First-principles data

Crystal & System & Method & Remark & Result \\
\hline
rock-salt phase of GaN containing 12.5 at.% Mg (cation basis) with a compensating N-site vacancy fraction of 4.17% & zero stress, one Ga$_{42}$Mg$_{6}$N$_{46}$ special quasirandom structure (SQS) & DFT-LDA & the same calculation in r2SCAN+rVV10 missed its lab check & total energy relative to the wurtzite structure 585.5 meV per formula unit \\
gas-phase dissociative ionization e⁻ + Si2H5(NiPr2) → SiH3SiH2N(CH(CH3)2)CHCH3 + CH3⁺ + 2 e⁻ & parent molecule: (diisopropylamino)disilane & PBE0-D3(BJ)//ωB97X-D3(BJ) & not checked against measurements & thermochemical threshold E$_{th}$(0 K) 13.24 eV \\